Computed values

Task: estimate the ωB97M-V//r2SCAN+rVV10 result for MoO2Cl2 adsorbed on a full inhibitor layer of butanal (bound by butanal + H* → C4H9O*; 3.0 per nm²) on hydroxylated m-ZrO₂(1̄11), bridging OH coverage 4.5 nm⁻² (1.33 nm² supercell) (remark: not checked against measurements; it binds more strongly between the inhibitors).
Answer: E_ads of the molecule (negative = bound) -1.42 eV